At the SCAN level, HfZr₂GeO₈ in Amm2 shows an electron band mass of 0.61 mₑ.

According to LDA, Ga₂AlN₃ in P3m1 has an electron band mass of 0.24 mₑ.

According to r²SCAN, SnSi₅C₆ in Cm ((001)-plane biaxial strain: -3.6%) has an electron band mass of 0.36 mₑ.

According to mBJ, Ca₂TiSnO₆ in P4/mmm (remark: doubtful) has an electron band mass of 0.86 mₑ.

According to GGA-PBE, W4Se7Te in P3m1 (-4.5% biaxial strain in the (0001) plane, other dimensions held) has an electron band mass of 0.35 mₑ.

According to GGA-PBE, PbSO₄ in Pmn2₁ has an electron band mass of 0.80 mₑ.

According to GGA-PBEsol, CdZnW2O8 in P2 (remark: doubtful) has an electron band mass of 1.91 mₑ.

According to GGA-PBEsol, Sn₂HfGeP₄ in Cm has an electron band mass of 0.65 mₑ.

At the MS2 level, spinel CoGa₂O₄ shows an electron band mass of 0.29 mₑ.

At the GFN1-xTB (tight binding) level, Si₅Ge₃ in P4̄3m ((111)-plane biaxial strain: +1.2%) (remark: doubtful: the gap is so narrow that the bands may be inverted) shows an electron band mass of 0.32 mₑ.

At the GGA-PBE level, HfZr₃O₈ in Amm2 (P = 15 GPa) shows an electron band mass of 0.79 mₑ.

According to GGA-PBEsol, Th₂N₂Te in I4/mmm has an electron band mass of 0.48 mₑ.

At the TASK level, cubic perovskite GeTiO₃ (remark: doubtful) shows an electron band mass of 0.69 mₑ.

At the GGA-PBEsol level, K2NiF4-type Sr₂SnO₄ in I4/mmm ((001)-plane biaxial strain: +1%) shows an electron band mass of 0.35 mₑ.

At the GGA-PBEsol level, GaAl₂P₃ in I4̄m2 (remark: doubtful) shows an electron band mass of 0.33 mₑ.

According to GGA-PBE, Si2GeN4 in P21/m (-2% uniaxial strain along [010]) has an electron band mass of 0.53 mₑ.

At the GGA-PBEsol level, NaAgClBr in R3m shows an electron band mass of 0.29 mₑ.

At the GGA-PBEsol level, Cd₃MgSn₂O₈ in Pm ((100)-plane biaxial strain: +1%) shows an electron band mass of 0.17 mₑ.

At the GGA-PBEsol level, ZrTiN₂O in Cm shows an electron band mass of 1.16 mₑ.

At the PBE+D3(BJ) level, Zr₂Se₃S in Cm ((100)-plane biaxial strain: +1%) (remark: doubtful: the gap is so narrow that the bands may be inverted) shows an electron band mass of 0.48 mₑ.

According to r²SCAN, GaBPAs in R3m has an electron band mass of 0.31 mₑ.

At the GGA-PBEsol level, BaSrHfTiO₆ in Pmmm (uniaxial ε_[001] = +1.5%, ε⊥ = 0) (remark: doubtful: the result may have an error that comes from the set-up or the analysis) shows an electron band mass of 0.66 mₑ.

At the GGA-PBEsol level, HgZn₅S₆ in P3m1 shows an electron band mass of 0.15 mₑ.

According to GGA-PBE, K₅AuPSb in P6₃mc has an electron band mass of 0.26 mₑ.